DFT results

Boltzmann equation in r²SCAN, with Ti's mass set to 178.5 gives ordered SrHf$_{0.75}$Ti$_{0.25}$O$_3$ in P-1 (temperature: 300, grain: 20, mass of: Ti, mass: 178.5) a coherence fraction κ$_C$/(κ$_P$ + κ$_C$) at 300 K from r2SCAN BTE calculations with one element's mass modified of 27.43 %, a 4-phonon to total scattering rate ratio τ$_{4ph}$⁻¹/τ$_{tot}$⁻¹ for heat-carrying modes with one element's mass rescaled (phonon BTE, r2SCAN, 300 K) of 16.3 %, a phonon mean free path at 50% cumulative lattice thermal conductivity at 300 K (BTE, r2SCAN, one element's mass changed) of 3.6 nm, a κ$_{ph}$,a (300 K, r2SCAN BTE, modified mass for one atomic species) of 2.69 W/mK, a phonon thermal conductivity along the b axis at T = 300 K from r²SCAN Boltzmann transport calculations with the mass of one atomic species modified of 2.84 W/mK and a lattice thermal conductivity along the c axis at 300 K (BTE, r2SCAN, one element's mass modified) of 2.69 W/mK.

Boltzmann equation in r²SCAN, with Hg's mass set to 112.4 gives MgHg2CdTe4 in I-42m (temperature: 300, mass of: Hg, mass: 112.4) a coherence fraction κ$_C$/(κ$_P$ + κ$_C$) at 300 K from r2SCAN BTE calculations with one element's mass modified of 8.75 %, a 4-phonon to total scattering rate ratio τ$_{4ph}$⁻¹/τ$_{tot}$⁻¹ for heat-carrying modes with one element's mass rescaled (phonon BTE, r2SCAN, 300 K) of 34.4 %, a phonon mean free path at 50% cumulative lattice thermal conductivity at 300 K (BTE, r2SCAN, one element's mass changed) of 31.7 nm, a κ$_{ph}$,a (300 K, r2SCAN BTE, modified mass for one atomic species) of 1.12 W/mK, a phonon thermal conductivity along the b axis at T = 300 K from r²SCAN Boltzmann transport calculations with the mass of one atomic species modified of 1.12 W/mK and a lattice thermal conductivity along the c axis at 300 K (BTE, r2SCAN, one element's mass modified) of 0.99 W/mK.

Boltzmann equation in r²SCAN, with Be's mass set to 65.4 gives CuBe$_2$GaTe$_4$ in I-42m (temperature: 300, mass of: Be, mass: 65.4) a coherence fraction κ$_C$/(κ$_P$ + κ$_C$) at 300 K from r2SCAN BTE calculations with one element's mass modified of 0.70 %, a 4-phonon to total scattering rate ratio τ$_{4ph}$⁻¹/τ$_{tot}$⁻¹ for heat-carrying modes with one element's mass rescaled (phonon BTE, r2SCAN, 300 K) of 11.1 %, a phonon mean free path at 50% cumulative lattice thermal conductivity at 300 K (BTE, r2SCAN, one element's mass changed) of 112.3 nm, a κ$_{ph}$,a (300 K, r2SCAN BTE, modified mass for one atomic species) of 16.71 W/mK, a phonon thermal conductivity along the b axis at T = 300 K from r²SCAN Boltzmann transport calculations with the mass of one atomic species modified of 16.71 W/mK and a lattice thermal conductivity along the c axis at 300 K (BTE, r2SCAN, one element's mass modified) of 14.55 W/mK.

Boltzmann equation in r²SCAN+rVV10, with Sb's mass set to 74.9 predicts that BaCaMgSb2 in Cmc21 (temperature: 300, mass of: Sb, mass: 74.9) has a coherence fraction κ$_C$/(κ$_P$ + κ$_C$) at 300 K from r2SCAN BTE calculations with one element's mass modified of 3.96 %, a 4-phonon to total scattering rate ratio τ$_{4ph}$⁻¹/τ$_{tot}$⁻¹ for heat-carrying modes with one element's mass rescaled (phonon BTE, r2SCAN, 300 K) of 7.0 %, a phonon mean free path at 50% cumulative lattice thermal conductivity at 300 K (BTE, r2SCAN, one element's mass changed) of 26.9 nm, a κ$_{ph}$,a (300 K, r2SCAN BTE, modified mass for one atomic species) of 2.55 W/mK, a phonon thermal conductivity along the b axis at T = 300 K from r²SCAN Boltzmann transport calculations with the mass of one atomic species modified of 1.79 W/mK and a lattice thermal conductivity along the c axis at 300 K (BTE, r2SCAN, one element's mass modified) of 1.77 W/mK.

Boltzmann equation in r²SCAN+rVV10, with Sn's mass set to 28.1 gives Al$_2$Sn$_4$O$_{10}$(O$_2$) in P-1 (temperature: 300, grain: 20, mass of: Sn, mass: 28.1) a coherence fraction κ$_C$/(κ$_P$ + κ$_C$) at 300 K from r2SCAN BTE calculations with one element's mass modified of 15.07 %, a 4-phonon to total scattering rate ratio τ$_{4ph}$⁻¹/τ$_{tot}$⁻¹ for heat-carrying modes with one element's mass rescaled (phonon BTE, r2SCAN, 300 K) of 20.5 %, a phonon mean free path at 50% cumulative lattice thermal conductivity at 300 K (BTE, r2SCAN, one element's mass changed) of 6.2 nm, a κ$_{ph}$,a (300 K, r2SCAN BTE, modified mass for one atomic species) of 3.92 W/mK, a phonon thermal conductivity along the b axis at T = 300 K from r²SCAN Boltzmann transport calculations with the mass of one atomic species modified of 3.39 W/mK and a lattice thermal conductivity along the c axis at 300 K (BTE, r2SCAN, one element's mass modified) of 4.08 W/mK.

Boltzmann equation in r²SCAN, with O's mass set to 4 predicts that rock salt strontium monoxide in Fm-3m (temperature: 300, mass of: O, mass: 4.0) has a coherence fraction κ$_C$/(κ$_P$ + κ$_C$) at 300 K from r2SCAN BTE calculations with one element's mass modified of 0.44 %, a 4-phonon to total scattering rate ratio τ$_{4ph}$⁻¹/τ$_{tot}$⁻¹ for heat-carrying modes with one element's mass rescaled (phonon BTE, r2SCAN, 300 K) of 19.7 %, a phonon mean free path at 50% cumulative lattice thermal conductivity at 300 K (BTE, r2SCAN, one element's mass changed) of 60.0 nm, a κ$_{ph}$,a (300 K, r2SCAN BTE, modified mass for one atomic species) of 28.74 W/mK, a phonon thermal conductivity along the b axis at T = 300 K from r²SCAN Boltzmann transport calculations with the mass of one atomic species modified of 28.74 W/mK and a lattice thermal conductivity along the c axis at 300 K (BTE, r2SCAN, one element's mass modified) of 28.74 W/mK.

Boltzmann equation in r²SCAN, with Sb's mass set to 31 predicts that LiBaSb in P6$_3$/mmc (temperature: 300, mass of: Sb, mass: 31.0) has a coherence fraction κ$_C$/(κ$_P$ + κ$_C$) at 300 K from r2SCAN BTE calculations with one element's mass modified of 1.41 %, a 4-phonon to total scattering rate ratio τ$_{4ph}$⁻¹/τ$_{tot}$⁻¹ for heat-carrying modes with one element's mass rescaled (phonon BTE, r2SCAN, 300 K) of 10.0 %, a phonon mean free path at 50% cumulative lattice thermal conductivity at 300 K (BTE, r2SCAN, one element's mass changed) of 73.4 nm, a κ$_{ph}$,a (300 K, r2SCAN BTE, modified mass for one atomic species) of 4.07 W/mK, a phonon thermal conductivity along the b axis at T = 300 K from r²SCAN Boltzmann transport calculations with the mass of one atomic species modified of 4.07 W/mK and a lattice thermal conductivity along the c axis at 300 K (BTE, r2SCAN, one element's mass modified) of 3.07 W/mK.

Boltzmann equation in r²SCAN, with In's mass set to 27 gives CuAu-ordered In$_{0.5}$Al$_{0.5}$As (temperature: 300, mass of: In, mass: 27.0) a coherence fraction κ$_C$/(κ$_P$ + κ$_C$) at 300 K from r2SCAN BTE calculations with one element's mass modified of 0.07 %, a 4-phonon to total scattering rate ratio τ$_{4ph}$⁻¹/τ$_{tot}$⁻¹ for heat-carrying modes with one element's mass rescaled (phonon BTE, r2SCAN, 300 K) of 16.6 %, a phonon mean free path at 50% cumulative lattice thermal conductivity at 300 K (BTE, r2SCAN, one element's mass changed) of 289.6 nm, a κ$_{ph}$,a (300 K, r2SCAN BTE, modified mass for one atomic species) of 49.26 W/mK, a phonon thermal conductivity along the b axis at T = 300 K from r²SCAN Boltzmann transport calculations with the mass of one atomic species modified of 49.26 W/mK and a lattice thermal conductivity along the c axis at 300 K (BTE, r2SCAN, one element's mass modified) of 43.98 W/mK.

Boltzmann equation in r²SCAN, with Li's mass set to 107.9 gives wurtz-stannite Li$_2$CdSnS$_4$ (temperature: 300, mass of: Li, mass: 107.9) a coherence fraction κ$_C$/(κ$_P$ + κ$_C$) at 300 K from r2SCAN BTE calculations with one element's mass modified of 2.52 %, a 4-phonon to total scattering rate ratio τ$_{4ph}$⁻¹/τ$_{tot}$⁻¹ for heat-carrying modes with one element's mass rescaled (phonon BTE, r2SCAN, 300 K) of 14.1 %, a phonon mean free path at 50% cumulative lattice thermal conductivity at 300 K (BTE, r2SCAN, one element's mass changed) of 105.5 nm, a κ$_{ph}$,a (300 K, r2SCAN BTE, modified mass for one atomic species) of 5.05 W/mK, a phonon thermal conductivity along the b axis at T = 300 K from r²SCAN Boltzmann transport calculations with the mass of one atomic species modified of 3.28 W/mK and a lattice thermal conductivity along the c axis at 300 K (BTE, r2SCAN, one element's mass modified) of 4.90 W/mK.

Boltzmann equation in r²SCAN, with Mg's mass set to 88.9 predicts that ordered Mg$_{0.5}$Cd$_{0.25}$Zn$_{0.25}$S in Pmn2$_1$ (temperature: 300, mass of: Mg, mass: 88.9) has a coherence fraction κ$_C$/(κ$_P$ + κ$_C$) at 300 K from r2SCAN BTE calculations with one element's mass modified of 1.02 %, a 4-phonon to total scattering rate ratio τ$_{4ph}$⁻¹/τ$_{tot}$⁻¹ for heat-carrying modes with one element's mass rescaled (phonon BTE, r2SCAN, 300 K) of 17.9 %, a phonon mean free path at 50% cumulative lattice thermal conductivity at 300 K (BTE, r2SCAN, one element's mass changed) of 172.7 nm, a κ$_{ph}$,a (300 K, r2SCAN BTE, modified mass for one atomic species) of 12.93 W/mK, a phonon thermal conductivity along the b axis at T = 300 K from r²SCAN Boltzmann transport calculations with the mass of one atomic species modified of 11.35 W/mK and a lattice thermal conductivity along the c axis at 300 K (BTE, r2SCAN, one element's mass modified) of 12.13 W/mK.

Boltzmann equation in r²SCAN, with Zn's mass set to 24.3 predicts that Mg$_2$ZnBN$_3$ in P6$_3$/mmc (temperature: 300, mass of: Zn, mass: 24.3) has a coherence fraction κ$_C$/(κ$_P$ + κ$_C$) at 300 K from r2SCAN BTE calculations with one element's mass modified of 0.67 %, a 4-phonon to total scattering rate ratio τ$_{4ph}$⁻¹/τ$_{tot}$⁻¹ for heat-carrying modes with one element's mass rescaled (phonon BTE, r2SCAN, 300 K) of 9.2 %, a phonon mean free path at 50% cumulative lattice thermal conductivity at 300 K (BTE, r2SCAN, one element's mass changed) of 60.1 nm, a κ$_{ph}$,a (300 K, r2SCAN BTE, modified mass for one atomic species) of 49.34 W/mK, a phonon thermal conductivity along the b axis at T = 300 K from r²SCAN Boltzmann transport calculations with the mass of one atomic species modified of 49.34 W/mK and a lattice thermal conductivity along the c axis at 300 K (BTE, r2SCAN, one element's mass modified) of 21.87 W/mK.

Boltzmann equation in r²SCAN, with Mg's mass set to 65.4 gives SrMg$_2$Sb$_2$ in P-3m1 (temperature: 300, mass of: Mg, mass: 65.4) a coherence fraction κ$_C$/(κ$_P$ + κ$_C$) at 300 K from r2SCAN BTE calculations with one element's mass modified of 1.48 %, a 4-phonon to total scattering rate ratio τ$_{4ph}$⁻¹/τ$_{tot}$⁻¹ for heat-carrying modes with one element's mass rescaled (phonon BTE, r2SCAN, 300 K) of 7.5 %, a phonon mean free path at 50% cumulative lattice thermal conductivity at 300 K (BTE, r2SCAN, one element's mass changed) of 23.8 nm, a κ$_{ph}$,a (300 K, r2SCAN BTE, modified mass for one atomic species) of 4.51 W/mK, a phonon thermal conductivity along the b axis at T = 300 K from r²SCAN Boltzmann transport calculations with the mass of one atomic species modified of 4.51 W/mK and a lattice thermal conductivity along the c axis at 300 K (BTE, r2SCAN, one element's mass modified) of 3.78 W/mK.

Boltzmann equation in r²SCAN+rVV10, with S's mass set to 79 predicts that Ga2Te2S in Cc (temperature: 300, mass of: S, mass: 79.0) has a coherence fraction κ$_C$/(κ$_P$ + κ$_C$) at 300 K from r2SCAN BTE calculations with one element's mass modified of 1.74 %, a 4-phonon to total scattering rate ratio τ$_{4ph}$⁻¹/τ$_{tot}$⁻¹ for heat-carrying modes with one element's mass rescaled (phonon BTE, r2SCAN, 300 K) of 11.8 %, a phonon mean free path at 50% cumulative lattice thermal conductivity at 300 K (BTE, r2SCAN, one element's mass changed) of 75.8 nm, a κ$_{ph}$,a (300 K, r2SCAN BTE, modified mass for one atomic species) of 4.63 W/mK, a phonon thermal conductivity along the b axis at T = 300 K from r²SCAN Boltzmann transport calculations with the mass of one atomic species modified of 3.40 W/mK and a lattice thermal conductivity along the c axis at 300 K (BTE, r2SCAN, one element's mass modified) of 5.00 W/mK.

Boltzmann equation in r²SCAN, with Ca's mass set to 137.3 gives Ca3(BO3)As in P63/mmc (temperature: 300, mass of: Ca, mass: 137.3) a coherence fraction κ$_C$/(κ$_P$ + κ$_C$) at 300 K from r2SCAN BTE calculations with one element's mass modified of 7.70 %, a 4-phonon to total scattering rate ratio τ$_{4ph}$⁻¹/τ$_{tot}$⁻¹ for heat-carrying modes with one element's mass rescaled (phonon BTE, r2SCAN, 300 K) of 7.5 %, a phonon mean free path at 50% cumulative lattice thermal conductivity at 300 K (BTE, r2SCAN, one element's mass changed) of 28.0 nm, a κ$_{ph}$,a (300 K, r2SCAN BTE, modified mass for one atomic species) of 2.07 W/mK, a phonon thermal conductivity along the b axis at T = 300 K from r²SCAN Boltzmann transport calculations with the mass of one atomic species modified of 2.07 W/mK and a lattice thermal conductivity along the c axis at 300 K (BTE, r2SCAN, one element's mass modified) of 2.43 W/mK.

Boltzmann equation in r²SCAN+rVV10, with S's mass set to 86.3 gives 1T-PtS2 in P-3m1 (temperature: 300, mass of: S, mass: 86.3) a coherence fraction κ$_C$/(κ$_P$ + κ$_C$) at 300 K from r2SCAN BTE calculations with one element's mass modified of 0.14 %, a 4-phonon to total scattering rate ratio τ$_{4ph}$⁻¹/τ$_{tot}$⁻¹ for heat-carrying modes with one element's mass rescaled (phonon BTE, r2SCAN, 300 K) of 3.9 %, a phonon mean free path at 50% cumulative lattice thermal conductivity at 300 K (BTE, r2SCAN, one element's mass changed) of 116.5 nm, a κ$_{ph}$,a (300 K, r2SCAN BTE, modified mass for one atomic species) of 87.77 W/mK, a phonon thermal conductivity along the b axis at T = 300 K from r²SCAN Boltzmann transport calculations with the mass of one atomic species modified of 87.77 W/mK and a lattice thermal conductivity along the c axis at 300 K (BTE, r2SCAN, one element's mass modified) of 3.55 W/mK.

Boltzmann equation in r²SCAN+rVV10, with Ga's mass set to 27 predicts that Ga$_4$GeSb$_2$Te in I-42m (temperature: 300, mass of: Ga, mass: 27.0) has a coherence fraction κ$_C$/(κ$_P$ + κ$_C$) at 300 K from r2SCAN BTE calculations with one element's mass modified of 0.56 %, a 4-phonon to total scattering rate ratio τ$_{4ph}$⁻¹/τ$_{tot}$⁻¹ for heat-carrying modes with one element's mass rescaled (phonon BTE, r2SCAN, 300 K) of 11.8 %, a phonon mean free path at 50% cumulative lattice thermal conductivity at 300 K (BTE, r2SCAN, one element's mass changed) of 283.5 nm, a κ$_{ph}$,a (300 K, r2SCAN BTE, modified mass for one atomic species) of 23.27 W/mK, a phonon thermal conductivity along the b axis at T = 300 K from r²SCAN Boltzmann transport calculations with the mass of one atomic species modified of 23.27 W/mK and a lattice thermal conductivity along the c axis at 300 K (BTE, r2SCAN, one element's mass modified) of 20.33 W/mK.

Boltzmann equation in r²SCAN, with Al's mass set to 69.7 gives ZnAl2SnP4 in I-42m (temperature: 300, grain: 20, mass of: Al, mass: 69.7) a coherence fraction κ$_C$/(κ$_P$ + κ$_C$) at 300 K from r2SCAN BTE calculations with one element's mass modified of 0.17 %, a 4-phonon to total scattering rate ratio τ$_{4ph}$⁻¹/τ$_{tot}$⁻¹ for heat-carrying modes with one element's mass rescaled (phonon BTE, r2SCAN, 300 K) of 12.3 %, a phonon mean free path at 50% cumulative lattice thermal conductivity at 300 K (BTE, r2SCAN, one element's mass changed) of 517.5 nm, a κ$_{ph}$,a (300 K, r2SCAN BTE, modified mass for one atomic species) of 48.79 W/mK, a phonon thermal conductivity along the b axis at T = 300 K from r²SCAN Boltzmann transport calculations with the mass of one atomic species modified of 48.79 W/mK and a lattice thermal conductivity along the c axis at 300 K (BTE, r2SCAN, one element's mass modified) of 44.87 W/mK.

Boltzmann equation in r²SCAN, with S's mass set to 24 predicts that Ag$_2$CdGeS$_4$ in Pna2$_1$ (temperature: 300, mass of: S, mass: 24.0) has a coherence fraction κ$_C$/(κ$_P$ + κ$_C$) at 300 K from r2SCAN BTE calculations with one element's mass modified of 32.53 %, a 4-phonon to total scattering rate ratio τ$_{4ph}$⁻¹/τ$_{tot}$⁻¹ for heat-carrying modes with one element's mass rescaled (phonon BTE, r2SCAN, 300 K) of 26.3 %, a phonon mean free path at 50% cumulative lattice thermal conductivity at 300 K (BTE, r2SCAN, one element's mass changed) of 22.2 nm, a κ$_{ph}$,a (300 K, r2SCAN BTE, modified mass for one atomic species) of 0.43 W/mK, a phonon thermal conductivity along the b axis at T = 300 K from r²SCAN Boltzmann transport calculations with the mass of one atomic species modified of 0.48 W/mK and a lattice thermal conductivity along the c axis at 300 K (BTE, r2SCAN, one element's mass modified) of 0.51 W/mK.

Boltzmann equation in r²SCAN, with Mg's mass set to 65.4 predicts that chalcopyrite magnesium silicon arsenide (temperature: 300, mass of: Mg, mass: 65.4) has a coherence fraction κ$_C$/(κ$_P$ + κ$_C$) at 300 K from r2SCAN BTE calculations with one element's mass modified of 1.08 %, a 4-phonon to total scattering rate ratio τ$_{4ph}$⁻¹/τ$_{tot}$⁻¹ for heat-carrying modes with one element's mass rescaled (phonon BTE, r2SCAN, 300 K) of 8.4 %, a phonon mean free path at 50% cumulative lattice thermal conductivity at 300 K (BTE, r2SCAN, one element's mass changed) of 190.1 nm, a κ$_{ph}$,a (300 K, r2SCAN BTE, modified mass for one atomic species) of 13.60 W/mK, a phonon thermal conductivity along the b axis at T = 300 K from r²SCAN Boltzmann transport calculations with the mass of one atomic species modified of 13.60 W/mK and a lattice thermal conductivity along the c axis at 300 K (BTE, r2SCAN, one element's mass modified) of 12.40 W/mK.

Boltzmann equation in r²SCAN, with Ge's mass set to 118.7 predicts that Ga$_2$GeTe in I-42d (temperature: 300, mass of: Ge, mass: 118.7) has a coherence fraction κ$_C$/(κ$_P$ + κ$_C$) at 300 K from r2SCAN BTE calculations with one element's mass modified of 1.00 %, a 4-phonon to total scattering rate ratio τ$_{4ph}$⁻¹/τ$_{tot}$⁻¹ for heat-carrying modes with one element's mass rescaled (phonon BTE, r2SCAN, 300 K) of 10.0 %, a phonon mean free path at 50% cumulative lattice thermal conductivity at 300 K (BTE, r2SCAN, one element's mass changed) of 109.2 nm, a κ$_{ph}$,a (300 K, r2SCAN BTE, modified mass for one atomic species) of 10.80 W/mK, a phonon thermal conductivity along the b axis at T = 300 K from r²SCAN Boltzmann transport calculations with the mass of one atomic species modified of 10.80 W/mK and a lattice thermal conductivity along the c axis at 300 K (BTE, r2SCAN, one element's mass modified) of 9.76 W/mK.

Boltzmann equation in r²SCAN, with In's mass set to 65.4 gives Zn2InPN4 in Pmn21 (temperature: 300, mass of: In, mass: 65.4) a coherence fraction κ$_C$/(κ$_P$ + κ$_C$) at 300 K from r2SCAN BTE calculations with one element's mass modified of 0.56 %, a 4-phonon to total scattering rate ratio τ$_{4ph}$⁻¹/τ$_{tot}$⁻¹ for heat-carrying modes with one element's mass rescaled (phonon BTE, r2SCAN, 300 K) of 3.6 %, a phonon mean free path at 50% cumulative lattice thermal conductivity at 300 K (BTE, r2SCAN, one element's mass changed) of 276.2 nm, a κ$_{ph}$,a (300 K, r2SCAN BTE, modified mass for one atomic species) of 31.62 W/mK, a phonon thermal conductivity along the b axis at T = 300 K from r²SCAN Boltzmann transport calculations with the mass of one atomic species modified of 26.04 W/mK and a lattice thermal conductivity along the c axis at 300 K (BTE, r2SCAN, one element's mass modified) of 33.48 W/mK.

Boltzmann equation in r²SCAN+rVV10, with O's mass set to 128 predicts that ZrOTe in P4/nmm (temperature: 300, mass of: O, mass: 128.0) has a coherence fraction κ$_C$/(κ$_P$ + κ$_C$) at 300 K from r2SCAN BTE calculations with one element's mass modified of 1.50 %, a 4-phonon to total scattering rate ratio τ$_{4ph}$⁻¹/τ$_{tot}$⁻¹ for heat-carrying modes with one element's mass rescaled (phonon BTE, r2SCAN, 300 K) of 3.5 %, a phonon mean free path at 50% cumulative lattice thermal conductivity at 300 K (BTE, r2SCAN, one element's mass changed) of 59.3 nm, a κ$_{ph}$,a (300 K, r2SCAN BTE, modified mass for one atomic species) of 10.67 W/mK, a phonon thermal conductivity along the b axis at T = 300 K from r²SCAN Boltzmann transport calculations with the mass of one atomic species modified of 10.67 W/mK and a lattice thermal conductivity along the c axis at 300 K (BTE, r2SCAN, one element's mass modified) of 1.86 W/mK.

Boltzmann equation in r²SCAN, with Sr's mass set to 40.1 predicts that alpha-strontium monoaluminate (temperature: 300, mass of: Sr, mass: 40.1) has a coherence fraction κ$_C$/(κ$_P$ + κ$_C$) at 300 K from r2SCAN BTE calculations with one element's mass modified of 21.14 %, a 4-phonon to total scattering rate ratio τ$_{4ph}$⁻¹/τ$_{tot}$⁻¹ for heat-carrying modes with one element's mass rescaled (phonon BTE, r2SCAN, 300 K) of 9.0 %, a phonon mean free path at 50% cumulative lattice thermal conductivity at 300 K (BTE, r2SCAN, one element's mass changed) of 34.7 nm, a κ$_{ph}$,a (300 K, r2SCAN BTE, modified mass for one atomic species) of 3.31 W/mK, a phonon thermal conductivity along the b axis at T = 300 K from r²SCAN Boltzmann transport calculations with the mass of one atomic species modified of 2.84 W/mK and a lattice thermal conductivity along the c axis at 300 K (BTE, r2SCAN, one element's mass modified) of 3.08 W/mK.

Boltzmann equation in r²SCAN+rVV10, with Se's mass set to 127.6 predicts that ordered BeTe$_{0.75}$Se$_{0.25}$ in I-42m (temperature: 300, mass of: Se, mass: 127.6) has a coherence fraction κ$_C$/(κ$_P$ + κ$_C$) at 300 K from r2SCAN BTE calculations with one element's mass modified of 0.47 %, a 4-phonon to total scattering rate ratio τ$_{4ph}$⁻¹/τ$_{tot}$⁻¹ for heat-carrying modes with one element's mass rescaled (phonon BTE, r2SCAN, 300 K) of 7.5 %, a phonon mean free path at 50% cumulative lattice thermal conductivity at 300 K (BTE, r2SCAN, one element's mass changed) of 131.4 nm, a κ$_{ph}$,a (300 K, r2SCAN BTE, modified mass for one atomic species) of 59.01 W/mK, a phonon thermal conductivity along the b axis at T = 300 K from r²SCAN Boltzmann transport calculations with the mass of one atomic species modified of 59.01 W/mK and a lattice thermal conductivity along the c axis at 300 K (BTE, r2SCAN, one element's mass modified) of 54.06 W/mK.